formula, symmetry, case, method, remark, result, measured
CsCl-type CsAu, Pm-3m, -1% uniaxial strain along [110], GGA-PBE, -, "energy relative to the unstrained cell 0.205 meV/atom; uniaxial stress, positive in tension -0.157 GPa", -
BaO₆PbTi₂, Pmm2, "biaxially strained by +3% in the (100) plane, cell otherwise fixed", GGA-PBE, doubtful, mean electron mass 0.98 m_e, -
Li2ZrF6, P-31m, -, GGA-PBEsol, doubtful, mean electron mass 4.40 m_e, -
HfN₆Zr₅, P2/m, "biaxially strained by +2.4% in the (001) plane, cell otherwise fixed", PET-OMat-S (machine-learned potential), -, "energy relative to the unstrained cell 22.33 meV/atom; mean in-plane stress, positive in tension 11.89 GPa", -
AsB₂Sb, Pm, -, LDA, -, volume 15 Å³/atom, -
CGe₃Si₈, Cm, -, GGA-PBEsol, -, energy of formation 0.3 eV/atom, -
ordered W₀.₅Mo₀.₅O₃, P2₁/m, (001) plane strained biaxially by +2.25%, rev-vdW-DF2, -, "hole mass (harmonic mean over directions) 1.843 m_e; energy relative to the unstrained cell 10.67 meV/atom; mean in-plane stress, positive in tension 5.812 GPa", -
LiAg2, P2/m, -, SevenNet-l3i5 (machine-learned potential), -, energy of formation -0.2 eV/atom, -
ordered ZnGe₀.₂₅Si₀.₇₅N₂, P-4, (110) plane strained biaxially by -0.8%, LDA, -, mean electron mass 0.32 m_e, -
ordered Sn₀.₁₂₅Ge₀.₈₇₅, Cm, at p = 0.5 GPa, GGA-PBE, -, density of states within about 0.2 eV of the Fermi level 0.039 states/eV per atom, -
Ge₂Si, I4/mmm, -, GGA-PBEsol, -, volume 17 Å³/atom, -
Ge₄HfN₈Si, C2/m, -2.25% [001] uniaxial strain, GGA-PBEsol, -, lattice constant a 10.23 Å; lattice constant b 5.877 Å; lattice constant c 5.777 Å; density 7.068 g/cm³; mean distance to the nearest neighbour 1.921 Å; shortest distance from N to its first shell of neighbours 1.853 Å, -
AlN₃P₂, C2/m, (001) plane strained biaxially by +1%, rev-vdW-DF2, -, lattice constant a 13.79 Å; lattice constant b 3.188 Å; lattice constant c 7.934 Å; density 2.948 g/cm³; mean distance to the nearest neighbour 1.720 Å; shortest distance from N to its first shell of neighbours 1.660 Å, -
ordered In₀.₅Ga₀.₅AlO₃, Cm, "biaxially strained by -3% in the (010) plane, cell otherwise fixed", SevenNet-0 (machine-learned potential), without LO-TO splitting, top optical phonon 814 cm-1, -
Al₄AsN₃, P-43m, -, GGA-PBEsol, -, density 3.584 g/cm³; mean distance to the nearest neighbour 2.010 Å; lattice constant a 4.706 Å; mean distance from the Al site to its 4 nearest neighbours 2.046 Å, -
ordered PbS₀.₇₅Se₀.₂₅, R-3m, -, GGA-PBE, -, volume 28 Å³/atom, -
Ca₃F₃N, Pm-3m, -, GGA-PBEsol, -, mean electron mass 0.47 m_e, -
InN₇Sc₄Y₂, R3m, (11-20) plane strained biaxially by +2%, GGA-PBE, -, lattice constant c 57.29 Å; density 5.193 g/cm³; mean distance to the nearest neighbour 2.329 Å; shortest distance from N to its first shell of neighbours 2.283 Å; longest distance from N to its first shell of neighbours 2.443 Å; strain normal to the (11-20) plane -0.976 %, -
face-centered cubic palladium, -, -, optB86b-vdW, -, bulk modulus 189 GPa, bulk modulus = 189 GPa (isothermal)
AgCu₆In₅, P3m1, at p = 8 GPa, r²SCAN, -, change in volume -8.363 %, -
IrCo2Ni, P21/m, -, PET-OMat-S (machine-learned potential), without LO-TO splitting, top optical phonon 262 cm-1, -
ordered MoS₀.₅SeTe₀.₅, Pm, -, PET-OMat-S+D3(BJ) (machine-learned potential), -, lowest optical phonon at the zone centre (negative if imaginary) 26.94 cm⁻¹, -
ordered Ta₀.₂₅Nb₀.₇₅N, Pmm2, -, LDA, -, density of states within about 0.2 eV of the Fermi level 0.206 states/eV per atom, -
Co3Pt2Ni3, Pm, +3% uniaxial strain along [010], GGA-PBEsol, -, volume 12 Å³/atom, -